ZrTiS₆ [Pm], +3.6% shear deformation between [010] and [001] by r2SCAN+D3(BJ) => calculated lowest direct bandgap 0.897 eV
In₂BP₃ [Imm2] by hybrid DFT (HSE06) => calculated lowest direct bandgap 1.327 eV, hole effective mass m_h* harmonically averaged over directions 0.217 m₀
MgCa3O4 [Cmmm] by hybrid DFT (HSE06) => calculated lowest direct bandgap 5.645 eV
Mg₂Zn₂Se₃Te [Cm] by hybrid DFT (HSE06) => calculated lowest direct bandgap 1.583 eV